Computed values

crystal; theory; vertical distance across the interface [Å]
tetragonal zirconia-type ZrO₂ (101)–Ta (110) interface; r²SCAN+rVV10; 1.30
Sr-ended SrHfO₃ (101)–CoAl (110) interface; r²SCAN+rVV10; 2.38
Ta₂O₅ (111)–Ir (111) interface; r²SCAN+rVV10; 1.93
BaO (001)–Ru (0001) interface; r²SCAN+rVV10; 2.29
RuAl(110) on LiYF4(112) (scheelite structure); r²SCAN+rVV10; 2.05
TiC (110)–W (110) interface; r²SCAN+rVV10; 1.49
HfSiO₄ (100)–Mo (110) interface; r²SCAN+rVV10; 1.97
corundum-type In₂O₃ (01−12)–Ni (001) interface; r²SCAN+rVV10; 1.64
La₂SiO₅ (−101)–V (110) interface; r²SCAN+rVV10; 1.49
Sr-ended SrHfO₃ (010)–Zr (0001) interface; r²SCAN+rVV10; 2.54
Ir(001) on ZrO2(110) (polar orthorhombic hafnia structure); r²SCAN+rVV10; 2.06
SnO2-ended BaSnO₃ (001)–Pt (001) interface; r²SCAN+rVV10; 2.13